With LAK on r2SCAN geometries, we obtain for an In atom (bonded to 6 O; 2.84 Å from the defect) at interstitial H (charge +1; as a hydroxyl; nearest metals Ga at 2.7 Å, In at 2.8 Å, In at 2.8 Å, In at 2.8 Å and Zn at 2.9 Å) in amorphous oxide with a metal composition of In:Ga:Zn = 3:1:2 (remark: such values missed their lab check, which had only other elements; a learned potential made the glass; includes a lasting rearrangement of the glass) a ¹¹⁵In NQCC (C_Q) of 162 MHz.

With r2SCAN with semicore states, we obtain for an In atom (bonded to 4 O at 2.04 to 2.17 Å) in amorphous oxide with a metal composition of In:Ga:Zn = 10:1:1 (quenched structure 2, no defects) (remark: such values missed their lab check, which had only other elements; a learned potential made the glass) a ¹¹⁵In NQCC (C_Q) of 292 MHz.